DFT results

orthorhombic Au2 C4 Hg1 N4 (space group No. 21) by r2SCAN+rVV10 → net moment 0.00 μB/atom
orthorhombic potassium aluminum sulfide (KAlS<sub>2</sub>) (space group No. 33) by HSEsol → net moment 0.00 μB/atom
HfO2 (space group Pmn21) by r2SCAN → net moment 0.00 μB/atom
NaBiTe2 (space group R-3m) by r2SCAN → net moment 0.00 μB/atom